DFT results

- PdInSn (Ima2, orthorhombic): r2SCAN formation energy from the elements -0.38 eV/atom
- dolomite-type SrMgC2O6, +2% biaxial strain in the (0001) plane, other dimensions held: PBEsol (remark: without LO-TO splitting) highest optical phonon frequency at Γ 1413 1/cm